Calculated properties

compound, system, theory, remark, result
amorphous Al2O3 with 7.2 OH per nm², "bis(cyclopentadienyl)dihydridomolybdenum adsorbed on a full inhibitor layer of bis(dimethylamino)dimethylsilane (bound by SiMe2(NMe2)2 + H* → SiC4H12N* + C2H7N; 1.8 per nm²), less one molecule per cell,, 1.11 nm² cell", HSE06-D3(BJ)//r²SCAN+rVV10, not checked against measurements; one patch of a glass that a learned potential made; the slab has a lower form, non-dissociative adsorption energy (negative if bound) -1.25 eV
clean Mo(110) compared with amorphous SiO2 with an OH density of 4.1 nm⁻², "initial uptake of bis(tert-butylimido)bis(dimethylamido)molybdenum after the inhibitor ethanol (100 Pa; a layer with a one-molecule gap in each cell wherever it stays), precursor pressure at the surface 10 Pa", transition-state theory on rev-vdW-DF2//r²SCAN+rVV10 (no better than guessing on published processes), "this method missed its lab check on sticking probabilities; first steps on ideal surfaces, not a film's selectivity; one patch of a glass that a learned potential made; the slab has a lower form; this approach missed its lab check on selectivity; uptake on Mo(110) is rough; uptake on SiO2 may be too high", log10 uptake rate on Mo(110) minus log10 uptake rate on SiO2 at 150 °C -33.0; log10 uptake rate on Mo(110) minus log10 uptake rate on SiO2 at 250 °C -28.9; log10 uptake rate on Mo(110) minus log10 uptake rate on SiO2 at 350 °C -26.3
"In-Ga-Zn oxide (amorphous, 10:1:1 metal atomic ratio)", "O atom (bonded to 3 In at 2.01 to 2.17 Å), defect-free, melt-quenched sample 3", LAK on r²SCAN geometries, such values missed their lab check; a learned potential made the glass, ¹⁷O C_Q 5.10 MHz
(0001) face of beta-Si3N4 bearing 6.0 NH2 and 6.0 NH species per square nanometre, "C atom (in CH3AlCl; bonded to 3 H and Al) of the adsorbed product of the step N-H* + AlMe2Cl → N-AlMeCl* + CH4, θ = 0.67 nm⁻²", r²SCAN ΔSCF on r²SCAN+rVV10 geometries, "its lab check passed, but had no case like this; the product may have lower forms", binding energy E_b of the carbon 1s level with respect to the vacuum level of the surface without adsorbates (calibrated to one measured line) 287.33 eV
splitting of chemisorbed CH3N into adsorbed CH3 and a nitrogen adatom on Si-terminated NiSi2(111), -, r²SCAN+rVV10//rev-vdW-DF2, the same calculation in rev-vdW-DF2 missed its lab check, barrier height from the adsorbed reactant to the transition state 2.25 eV
fifth transition state in the aqueous cleavage of the Si-N bond of Si(NH2)3-NHSiH3 (a cluster model of silicon nitride) by acid hydrolysis with H3O⁺, "3 further explicit waters, etchant at 1 mol/L, associative path; at this point: H transfer", ωB97M-V/SMD//B3LYP-D4, -, Wiberg index of the scissile Si–N bond to the leaving group 0.53; q_IAO(central Si) 1.74 e; leaving N atom charge (IAO) -1.01 e
B(CH3)3 + AlCl3 → BCl(CH3)2 + Al(CH3)Cl2 (gas-phase ligand exchange), -, transition-state theory with Eckart tunneling on r²SCAN-D4//ωB97X-D3(BJ), not checked against measurements, log10 of the high-pressure-limit rate constant (cm³ molecule⁻¹ s⁻¹) at 100 °C -17.9; log10 of the high-pressure-limit rate constant (cm³ molecule⁻¹ s⁻¹) at 200 °C -17.2; log10 of the high-pressure-limit rate constant (cm³ molecule⁻¹ s⁻¹) at 300 °C -16.6; log10 of the high-pressure-limit rate constant (cm³ molecule⁻¹ s⁻¹) at 400 °C -16.2
"In-Ga-Zn oxide (amorphous, 1:3:6 metal atomic ratio)", "Ga atom (bonded to 4 O; 3.76 Å from the defect) at an O vacancy holding one H (charge +1; as H on metal; the missing O was bonded to 2 In, 1 Ga and 1 Zn; nearest metals In at 1.8 Å, Zn at 2.2 Å, Ga at 2.2 Å, In at 2.5 Å and Zn at 3.4 Å)", r²SCAN, such values missed their lab check; a learned potential made the glass; includes a lasting rearrangement of the glass, nuclear quadrupole coupling constant C_Q of ⁷¹Ga 18.7 MHz; electric field gradient asymmetry parameter 0.50
"In-Ga-Zn oxide (amorphous, 5:1:3 metal atomic ratio)", "O atom (bonded to 3 In at 2.11 to 2.19 Å), defect-free, melt-quenched sample 3", r²SCAN, "such values missed their lab check; a learned potential made the glass; the sign means little, as η is near 1", ¹⁷O C_Q -3.12 MHz; electric field gradient asymmetry parameter 0.98
lone strontium adatom on suspended monolayer graphene with a subnanometre one-ring pore (six C atoms removed) whose 6 edge atoms are each capped by one hydrogen atom, -, HSE06+rVV10 on r²SCAN+rVV10 geometries, not checked against measurements; assumes that the spin changes freely, cross-layer diffusion barrier starting at the landing site 1.94 eV
the aqueous cleavage of the Si-O bond of Si(C3H7)(OH)2-OSiH3 (a cluster model of a low-k film or a silane's monolayer) by HF, "3 further explicit waters, etchant at 1 mol/L, associative path", PBE0-D3(BJ)/SMD//B3LYP-D4, "this method missed its lab check; in ωB97M-V/SMD it lies below a neighboring minimum, so is no barrier from that side", "TS2 free energy referenced to the free reactants (H-transfer step, T = 25 °C) 52.6 kJ/mol; G(TS3, Si-O breaking) − ΣG(isolated reactants) at 25 °C 52.9 kJ/mol"
the gas-phase dissociative ionization e⁻ + MnO(OH) → MnO⁺ + OH + 2 e⁻, -, B2GP-PLYP-D3(BJ)//ωB97X-D3(BJ), not checked against measurements, "E_th (thermochemical, 0 K) 12.20 eV"
bare Cu(111) slab, "reaction HfCp(NMe2)3 → Hf(C5H5)(NMe2)2* + NMe2* (HfCp(NMe2)3 = (cyclopentadienyl)tris(dimethylamido)hafnium) at a full inhibitor layer of benzotriazole (bound by benzotriazole → C6H4N3* + ½ H2; 4.7 per nm²), supercell area 1.48 nm², p_gas = 10 Pa", transition-state theory on r²SCAN+rVV10, "not checked against measurements; a surface atom is drawn up, over an unknown barrier; from a constrained structure, not a true saddle; the final products' energy is unknown; with estimated vibrations", "log10(net TOF / s⁻¹) at 150 °C, without competing reactions -43.1; log10(net TOF / s⁻¹) at 250 °C, without competing reactions -35.9; log10(net TOF / s⁻¹) at 350 °C, without competing reactions -31.0"
"Y-doped ferroelectric ZrO2 (Pca21, 6.25% cation substitution, 1.56% of O sites vacant for charge compensation) with dopants filling adjacent (001) cation planes one after another", "σ = 0, Zr30Y2O63 simulation cell, monodomain, direction 1 = longest axis, direction 3 = +P defined from the fluorite structure", LDA, not checked against measurements, piezoelectric coefficient e33 -0.77 C/m²; piezoelectric coefficient e31 0.41 C/m²; piezoelectric coefficient e32 -1.56 C/m²; piezoelectric coefficient e15 0.09 C/m²; piezoelectric coefficient e24 1.02 C/m²
diamond cubic silicon, "lithium at an interstitial site complexed with substitutional indium, charge 0, atom: Li with 9 Si at 2.49 to 2.77 Å and 1 In at 2.50 Å, part of the defect", HSE06 ΔSCF on r²SCAN geometries, "such values missed their lab check, which had only other elements; one k-point can split like atoms by about 0.3 eV", ΔE_B(Li 1s) relative to Li_i (q = +1) -0.49 eV
SrF2(111), "reaction Sr* + 2 F* + C2H6(g) → Sr vacancy + SrF(C2H5)(g) + HF(g) at a top Sr atom (originally bonded to 7 F), 1.29 nm² cell", RPBE//r²SCAN+rVV10, r2SCAN+rVV10 missed its lab check on which materials etch, net reaction energy per atom removed 7.91 eV
gas-phase reaction [CaBr2]2 → 2 CaBr2, -, ωB97M-V//PBE0-D3(BJ), not checked against measurements, dissociation enthalpy at 298 K 205.5 kJ/mol; ΔG_rxn at 298 K and 1 bar 158 kJ/mol; ΔG_rxn at 500 K and 1 bar 126 kJ/mol; ΔG_rxn at 700 K and 1 bar 94 kJ/mol
gas-phase dissociation Si(CH2tBu)(OMe)3 → Si(OMe)3 + CH2tBu, -, ωB97M-V//ωB97X-D3(BJ), not checked against measurements, dissociation energy at 0 K 4.13 eV
"model SiOCH: methylated a-SiO2, 2.8 Si-CH3 nm⁻², 1.4 OH nm⁻²", "tricarbonyl(2,3-dimethylbutadiene)ruthenium adsorbed on a full inhibitor layer of acetic acid (bound by AcOH + OH* → C2H3O2* + H2O; 0.7 per nm²), A = 1.45 nm² per cell", HSE06-D3(BJ)//r²SCAN+rVV10, not checked against measurements; one patch of a glass that a learned potential made; the slab may have a lower form, non-dissociative adsorption energy (negative if bound) -0.68 eV
reaction NH3OH⁺(aq) ⇌ NH2OH(aq) + H⁺(aq), "ligand, in any protonation state: hydroxylamine", ωB97M-V/C-PCM//B3LYP-D4 with no outer waters and a literature proton hydration energy, the same calculation in ωB97M-V/SMD missed its lab check, −log K_a at 25 °C -1.7
gas-phase ion-pair dissociation e⁻ + GeFCl2 → GeCl2⁺ + F⁻ + e⁻, -, r²SCAN-D4//ωB97X-D3(BJ), not checked against measurements, "E_th (thermochemical, 0 K) 10.05 eV"
the gas-phase dissociation SeO2(OH)2⁻ → SeO2(OH)⁻ + OH, -, ωB97M-V//ωB97X-D3(BJ), not checked against measurements, reaction energy for dissociation at 0 K 0.64 eV
BC* dissociation into B* and C* on Ru(10-15), -, rev-vdW-DF2, -, stretched B-C bond length in the TS geometry (bond breaking) 1.93 angstrom; magnitude of the imaginary frequency at the transition state in the rigid-slab approximation 226 cm⁻¹; net Bader charge on the adsorbate in the activated complex -0.58 e; zero-point energy contribution to the forward activation barrier -0.03 eV
"In-Ga-Zn oxide (amorphous, 3:2:1 metal atomic ratio)", "In atom (bonded to 6 O at 2.06 to 2.41 Å) (the lower in coupling of 2 such), defect-free, melt-quenched sample 2", r²SCAN, "such values missed their lab check, which had only other elements; a learned potential made the glass", ¹¹⁵In nuclear quadrupole coupling constant (C_Q) -217 MHz; electric field gradient asymmetry parameter 0.66